Simulation summary

| Compound | Space group | System | Theory | Total magnetization of the cell [μ_B] | Highest spin magnetic moment among all atomic sites [μ_B] |
|---|---|---|---|---|---|
| Ta2ScYO8 | P2 | neutral Y_Ta defect (site 2 of 2), supercell of 24 atoms | PBEsol | 1.999 | 0.313 |